Calculated properties

We ran r2SCAN meta-GGA on a Ga atom (bonded to 5 O; 3.36 Å from the defect) at an O vacancy (charge +2; the missing O was bonded to 1 In, 1 Ga and 2 Zn; nearest metals Zn at 2.1 Å, Zn at 2.3 Å, In at 2.5 Å, Zn at 3.0 Å and Ga at 3.1 Å) in InGaZnO<sub>4</sub> quenched into the amorphous state at 3 K ps⁻¹ (remark: not checked against measurements; a learned potential made the glass; includes a lasting rearrangement of the glass; without the cell's charged background, about 0.2 eV higher per unit of positive charge; with the core hole its sign may differ) and found that its initial-state Ga 1s binding-energy shift (relative to its element's mean in the defect-free film) is 0.17 eV and its initial-state Ga 1s binding-energy shift (relative to the same atom without the defect) is 0.10 eV.